DFT results

We ran HSE on cobalt substituting for lanthanum (Co_{La}) in A-type lanthanum oxide (charge +3, spin 5/2, about Cs symmetry, nucleus: La with 7 O at 2.35 to 2.69 Å, 3.97 Å from the atom with the most spin, mean of 2 alike) (remark: hardly checked against measurements for such a metal; a lower, rearranged state exists; the isotropic part lacks core polarization) and found that its principal ¹³⁹La hyperfine value (smallest in size) is 2.13 MHz, its principal ¹³⁹La hyperfine value (middle in size) is 2.35 MHz and its principal ¹³⁹La hyperfine value (largest in size) is 5.01 MHz.